Simulation summary

We ran LAK on Ag2Ga2S3Te (P3m1) (on the lattice of In2Ga2S3Te) and found that its DOS near E_F (about ±0.2 eV) is 0.402 states/eV per atom.

We ran HISS on La2Ag2ZnHgGa4 (C222, no. 21) and found that its DOS near E_F (about ±0.2 eV) is 0.287 states/eV per atom.